| Compound | Symmetry | System | Method | Calculated lowest direct band-gap energy E_dir [eV] | Direction-averaged hole mass mh (harmonic mean) [m_e] | Elastic strain energy [meV atom⁻¹] | Shear stress σs [GPa] |
|---|---|---|---|---|---|---|---|
| TlHBr2 | I4/mcm, no. 140 | +4.5% shear strain between [110] and [001] | HSE06 | 3.453 | 0.610 | 0.903 | 0.213 |